Calculated properties

When RuCl3 adsorbed on Ru/Si-terminated CsCl-type RuSi(110) precovered with 14.4 Si per nm² (0.97 nm² cell) is calculated with rev-vdW-DF2 (remark: the surface itself rearranges; the layer rearranges into a higher form than its reference, and a lower one may exist; an adsorbed state may be short-lived), the net charge of the adsorbed species by Bader analysis is -2.46 e, the adsorbate-induced work function change is 0.89 eV and the highest harmonic wavenumber of the adsorbate is 296 1/cm. When an extra Sn atom in hydrogenated amorphous carbon (a-C:H) with 36% H (Fermi level at mid-gap) is calculated with PBEsol on r²SCAN geometries (remark: not checked against measurements; the glass is a bond-switching model; no lower charge was tried), the most stable charge state is 0.00 e. We ran r²SCAN ΔSCF on HSE06 geometries on an O atom (bonded to 1 Si at 1.63 Å and 1 Hf at 2.07 Å with an angle of 137°; 3.6 Å from the defect's centre; 0.9 Å into the amorphous HfO2 from the interface) at a Si dangling bond (backed by three Si) with added Cl (charge 0; at the interface) in a stack of HfO2 on Si(001) (remark: atoms' shifts narrowly missed their lab check; one small model of the interface) and found that its O 1s binding energy shift relative to the average inside the defect-free amorphous HfO2 is 0.40 eV. We ran DD-RSH-CAM on Br on Se's site in Zn4SeS3 [P-43m] (an ordered alloy) (remark: this method missed its lab check) and found that its highest thermodynamically stable charge state is 1 e and its q_min (lowest stable charge state) is 0.00 e. We ran HSE06 on N on O's site next to Zn on In's site in bixbyite In2O3 [Ia-3] (in its lowest form at each charge) (remark: an unsure charge correction; not checked against measurements) and found that its V_rel (q = +4, EF = VBM) is 17.0 Å^3 and its ΔV_rel (q = +4, EF = EC) is 40.8 Å^3. We ran r²SCAN on a single H atom inserted into amorphous Ru72B28 (not ZPE-corrected, lowest-energy site of one cell, surrounding Ru atoms at 1.80, 1.91, 1.98 and 2.07 Å) (remark: this method missed its lab check on diffusion barriers; a learned potential made the glass) and found that its ΔE_sol per atom from H2(g) at the lowest-energy site is -0.09 eV. When substitutional Nb on the Ti site in amorphous Ru50Ti50 (site-averaged) is calculated with PBEsol on r²SCAN geometries (remark: not checked against measurements; a learned potential made the glass; only 1 site gave a value), the substitutional formation energy referenced to bulk Nb and bulk Ti is 0.63 eV. We ran r²SCAN on Ru migration by the interstitial mechanism in theta-Al2O3 [C2/m] (path: the lowest for long-range travel along one line, charge +1) (remark: a doubtful electronic state; not checked against measurements) and found that its activation energy for migration is 0.53 eV and its volume of migration, defined as +∂Em/∂p is 2.2 Å^3.